First-principles data

pristine Co(0001), ordered monolayer of the carboxylic acid C12H22O2 (R-COOH → RCOO* + ½ H2, R = undec-10-enyl), surface density 3.81 molecules per nm², 1 in each cell | optB88-vdW on rev-vdW-DF2 geometries (remark: not checked against measurements; uncertain by about 0.2 μB) | FM slab spin moment difference, coated minus uncoated -0.1 μB per molecule
pristine Ni(111), ordered monolayer of the thiol C12H26S (R-SH → RS* + ½ H2, R = dodecyl), surface density 5.5 molecules per nm², 2 in each cell | rev-vdW-DF2 (remark: not checked against measurements; uncertain by about 0.2 μB; not fully relaxed) | FM slab spin moment difference, coated minus uncoated -0.3 μB per molecule